First-principles data

formula  symmetry  system  theory  remark  E$_{a}$ for diffusion at constant c$_{v}$ [eV]
tantalum nitride  #187  vacancy-mediated migration of Li, replacing tantalum, with a tantalum-site vacancy as its partner  RPBE on r²SCAN geometries  the same calculation in r2SCAN missed its lab check; a structure wasn't relaxed in its final electronic state  1.95